First-principles data

According to HISS+SOC, the (010) surface plane of Na₄TlI₅ (space group No. 71) (13.2 Å film) (remark: doubtful: the step to a band edge, which was taken from another method's bands, may not hold here) has a VBM depth below vacuum of 6.20 eV.
According to SOGGA11-X, Bi substituting for S (site 1 of 4) in CdHgSSe (space group Cm) (1 in 8) has a theoretical electronic gap between occupied and empty levels of 0.000 eV, a cell spin magnetic moment of 1 μB and a max. atomic spin moment ms of 0.318 μB.
At the DFT (LDA) level, a Tl substitutional on Cd (site 4 of 4) in Cd₄Zn₄SSe₇ (space group No. 6) (1 in 8) (remark: doubtful: it includes the strain energy of another functional's geometry) shows a substitutional energy of 1.36 eV.
At the SevenNet-0 (machine-learned potential) level, neutral antisite Lu on the Sr sublattice in Sr₂LuBiO₆ (space group No. 12) (30-atom cell, from the pure elements) shows an E_f of -1.79 eV.